a-Ga-Zn-O (cation ratio Ga:Zn = 1:1), O atom (neighbours Ga at 1.81 Å (which has 4 O), Ga at 1.82 Å (4 O), Zn at 2.03 Å (5 O)), quenched sample no. 5, free of defects, convolved with a 1 eV broadening function, energies calibrated on the observed peak of ZnO
functional: r²SCAN with half a core hole
remark: not checked against measurements; a learned potential made the glass
maximum cross section σ_max of the sole O K-edge absorption peak: 1.29 Mb

wurtzite GaN, Mn_{Ga}–Ca_{Ga} complex, charge -1, spin 2, about Cs symmetry, nucleus: Ca with 4 N at 2.22 to 2.26 Å, part of the defect, 3.15 Å from the atom with the most spin
functional: HSE06 hybrid DFT
⁴³Ca quadrupolar coupling constant CQ: -0.84 MHz
ηQ: 0.07
net spin within the atom's Voronoi cell: 0.002 electrons
d contribution to the site's PAW-sphere spin magnetisation: 0.002 electrons

RuAl (space group Pm-3m), Cd on Al's site, rich limits set by the pure elements or spontaneous vacancies, ignoring other compounds
functional: RPBE on r²SCAN geometries
remark: not checked against measurements
solution energy of Cd under Ru-rich conditions, relative to bulk Cd: 1.75 eV
solution energy of Cd under Al-rich conditions, relative to bulk Cd: 3.02 eV

amorphous InGaZnO4 surface model (OH coverage = 6.9 nm⁻²), gain peak (mostly the O-H stretch of weakly hydrogen-bonded OH bonded to Ga and W) in the infrared difference spectrum (after less before, reacting groups only, field normal to the surface, 20 cm-1 line width) of the step O-H* + WF6 → O-WF5* + HF, 1.2 nm² supercell
functional: r²SCAN+rVV10
remark: such values missed their lab check in r2SCAN+rVV10; one small patch, and a learned potential made the glass; the product may have lower forms
harmonic frequency: 3646 1/cm

Zn-Ge co-doped wurtzite GaN with 25% Zn and 25% Ge on the cation sites, cell and ions relaxed to zero stress, one Ga24Zn12Ge12N48 SQS cell, single ferroelectric domain
functional: DFT-LDA
remark: the same calculation in r2SCAN+rVV10 missed its lab check
piezoelectric coefficient d33: 2.6 pm/V
piezoelectric coefficient d31: -1.5 pm/V
piezoelectric coefficient d15: -3.4 pm/V
d33,f of a substrate-clamped film along the c axis: 1.88 pm/V

Si2H6* → 2 SiH3* at the Si-terminated tetragonal WSi2(112) surface covered beforehand by 12.9 O per square nanometre, 1.24 nm² surface supercell
functional: optB88-vdW//rev-vdW-DF2
remark: the same calculation in rev-vdW-DF2 missed its lab check on clean surfaces' barriers; the surface itself rearranges; may include a further rebuilding of the surface; only an estimate, as no saddle converged; it binds differently on the clean surface
coverage-induced shift of the transition-state energy from its clean-surface value, both relative to the gas phase: 2.14 eV

alpha-TeO2 (space group P41212), interstitial Pd, with the pure elements as reservoirs
functional: HSE06 hybrid DFT
remark: a lower state may be missing; a hybrid suits this metal reservoir poorly; not checked against measurements
formation energy ΔEf with the Fermi level at the center of the bandgap: 2.31 eV
stable charge state q at midgap EF: 1 e
E_f(q = +4, EF = E_VBM): -1.98 eV
E_f(q = +2, EF = E_VBM): -1.61 eV
E_f(q = +1, EF = E_VBM): 0.21 eV
E_f(q = 0, EF = E_VBM): 2.38 eV

uncovered (111) face of platinum, O atom (bonded to O, and to Pt of the surface) of intact adsorbed O2, surface coverage 0.94 nm⁻²
functional: PBEsol ΔSCF on r²SCAN+rVV10 geometries
O 1s core-level binding energy relative to EF (calibrated against one experimental peak): 530.82 eV

diamond cubic Si (space group Fd-3m), Pt on Si's site next to Sb on Si's site, net spin 1 μB at charge 0 and 0 μB at charge -1
functional: HISS
remark: the spin is unsure; the carrier changes its orbital on the way; such barriers missed their lab check, and real ones can be far lower
Marcus barrier for electron capture in charge state 0: 0.01 eV
Marcus barrier for hole capture in charge state -1: 1.02 eV

in-plane Al diffusion along the coincidence interface between Ir(111) and Si-terminated 3C-SiC(111), domain-matched at 4:3 surface unit cells, 30° twist, SiC carrying strains of 1.9% and 1.9%
functional: r2SCAN meta-GGA
remark: this method missed its lab check; an idealized interface
activation enthalpy of diffusion in the [-101] direction, including any defect formation enthalpy: 3.94 eV
activation enthalpy of diffusion in the [1-21] direction, including any defect formation enthalpy: 3.94 eV
minimum activation energy over directions, referenced to bulk diffusion: -0.16 eV
activation energy of the triple product sδD_gb minus that of bulk diffusion (easiest direction): -0.46 eV

a-In-Ga-O (cation ratio In:Ga = 1:5), O atom (bonded to 3 Ga; 3.26 Å from the defect) at an O vacancy (charge +2; the missing O was bonded to 1 In and 2 Ga; nearest metals In at 2.3 Å, Ga at 2.5 Å, Ga at 2.9 Å, Ga at 3.1 Å and Ga at 3.3 Å)
functional: r2SCAN meta-GGA
remark: not checked against measurements; a learned potential made the glass; includes a lasting rearrangement of the glass; without the cell's charged background, about 0.2 eV higher per unit of positive charge; with the core hole its sign may differ
ΔEB(O 1s, initial state) with respect to the pristine-film O average: 0.55 eV
initial-state chemical shift of the O 1s XPS binding energy from the same atom's defect-free value: 0.09 eV

Al2O3 on InGaZn4O7 (both amorphous), O vacancy with added H (charge +3; 2.6 Å into the amorphous Al2O3 from the interface; nearest its centre are H at 0.0 Å, O at 1.0 Å and O at 1.7 Å) in a stack
functional: PBEsol on HSE06 geometries
remark: atoms' shifts narrowly missed their lab check; one small model of the interface; includes a wider rearrangement of the stack; atoms move off their sites; the passivant doesn't stay bonded at the defect
initial-state O 1s XPS shift produced by the defect at a single atomic site 1.0 Å from its center: 1.74 eV
initial-state O 1s XPS shift produced by the defect at a single atomic site 1.7 Å from its center: 0.71 eV
initial-state Al 2p XPS shift produced by the defect at a single atomic site 2.3 Å from its center: 0.74 eV
initial-state Al 2p XPS shift produced by the defect at a single atomic site 2.4 Å from its center: 1.11 eV
initial-state Al 2p XPS shift produced by the defect at a single atomic site 2.6 Å from its center: 0.69 eV
initial-state O 1s XPS shift produced by the defect at a single atomic site 2.7 Å from its center: 1.53 eV

one C atom on free-standing monolayer h-BN with a single B vacancy
functional: RPBE-D3(0) on r²SCAN+rVV10 geometries
remark: barely checked against measurements
deepest-site energy referenced to an adatom on the defect-free sheet: -12.02 eV

interstitial H near Si3N4 on polar GaN faces, a-Si3N4 on Ga-face GaN(0001), interface 1, 2.7 Å into the a-Si3N4, 1 N neighbours for q = +2, 1 Si for q = -1
functional: TASK
remark: one site in one model; the defect moves or rebonds away from this site; its depth differs with its charge; the same calculation in HSE06 missed its lab check
(+1/-1) charge transition level above the VBM of GaN: 2.43 eV

α-Al2O3, Si_{Al}–Ca_{Al} complex, lowest-energy structure taken separately for each charge
functional: HSE06 hybrid DFT
remark: not checked against measurements
(+/0) charge transition level above the VBM: 0.71 eV
d(ET − EV)/dp, +1/0 level: -4 meV/GPa
pressure coefficient of EC − ε(+1/0): 56 meV/GPa

dangling bond on a Ga atom back-bonded to two As and one O, near the interface between Al2O3 and GaAs(001) terminated by Ga, 0.8 Å into the GaAs from interface 1, the upper cation-terminated (001) face of GaAs against Al2O3, total charge 0, reaction: Ga• + H2 → Ga-H + H
functional: LC-ωPBE
remark: one path at one site in one model; not checked against measurements
ΔE_rxn (separated reactants → separated products): 1.19 eV

Ru(0001)-p(2×2)-O (θ = 1/4, hcp sites), C atom (bonded to 2 H and 2 C) of intact adsorbed Si(nPr)(OMe)3, surface coverage 0.57 nm⁻²
functional: r²SCAN+rVV10
carbon–hydrogen bond length: 1.10 angstrom
smallest bonded C–C distance: 1.52 angstrom
maximum bond distance r_max(C–C): 1.54 angstrom
perpendicular height above the outermost heavy atom of the adsorbate-free substrate: 2.4 angstrom

tetragonal PbTiO3 (space group P4mm), Sr on Ti's site
functional: r2SCAN meta-GGA
remark: this charge state isn't settled
Q_Bader(Sr), q = 0: 1.58 e
Q_Bader(Sr), q = -2: 1.55 e

AlP (F-43m) with Mg replacing 3.12% of the Al atoms (7.6×10²⁰ cm⁻³), without spin-orbit coupling, periodic arrangement of neutral dopant atoms, undoped bulk r2SCAN cell dimensions
functional: r2SCAN meta-GGA
remark: the same calculation in HSE06 missed its lab check
optical mass m_opt of the pristine host in the rigid-band approximation (RBA) at equivalent hole doping: 0.642 m₀
rigid-band unscreened plasma energy of the pristine host at equal hole density: 1.28 eV

LaCl3 (10-10), reaction La* + 3 Cl* + 2 CF3COOH(g) → La vacancy + LaCl(CF3COO)2(g) + 2 HCl(g) at a top La atom (originally bonded to 8 Cl), surface unit cell of 1.96 nm²
functional: rev-vdW-DF2//r²SCAN+rVV10
remark: r2SCAN+rVV10 missed its lab check on which materials etch
overall reaction energy per atom removed: 4.06 eV

the reaction HCOOH* → COOH* + H* on Rh(111) precovered with 1.3 hfac per nm², 1.57 nm² cell, hfac: hexafluoroacetylacetonate
functional: optB88-vdW//rev-vdW-DF2
remark: not checked against measurements
reaction energy relative to isolated adsorbed species, without coadsorbate interactions: -0.52 eV

acid hydrolysis of the Si–Br bond in Si(SiH3)3–Br (a cluster model of halogen-etched silicon) by H3O⁺ in aqueous solution, 1 M etchant, 6 more waters treated explicitly, associative channel
functional: r²SCAN-D4/SMD//B3LYP-D4
remark: this method missed its lab check; probably too high, as the hydronium must stay beside the bond
ΔGRC relative to isolated reactants (T = 25 °C): 35.7 kJ mol⁻¹
ΔG(separated reactants → TS1) for Si-O formation with 2 H transfers at 25 °C: 33.6 kJ mol⁻¹
Gibbs energy of the addition intermediate at 25 °C measured from the isolated reactants: 32.3 kJ mol⁻¹
G_rel of transition state 2 (H transfer and Si–Br bond rupture, 25 °C, zero at the isolated reactants): 36.9 kJ mol⁻¹
G_rel of the product complex (25 °C, reference: infinitely separated reactants): 11.7 kJ mol⁻¹

HfZrO4 (space group Pc), V_{O}–Ta_{Hf} complex, polar orthorhombic phase, Hf and Zr in alternate (001) planes, charge +1, on the O site with 2 Hf at 2.13 to 2.25 Å and 2 Zr at 2.13 to 2.26 Å, atom: O with 1 Ta at 1.93 Å, 1 Hf at 2.20 Å and 1 Zr at 2.24 Å, 1.9 Å from the defect
functional: PBEsol ΔSCF on r²SCAN geometries
remark: such values missed their lab check
oxygen 1s core-electron binding energy minus its value at the same site in the defect-free lattice: 0.46 eV
O 1s core-level binding energy shift relative to the average over O sites in the perfect crystal: 0.23 eV

tetragonal MoSi2 (space group I4/mmm), vacancy-assisted calcium migration, on the Si sublattice, in a pair with one Si vacancy
functional: RPBE on r²SCAN geometries
remark: not checked against measurements; may not be converged with the cell's size
solute–vacancy binding enthalpy at 0 K (positive when the pair is bound): 0.90 eV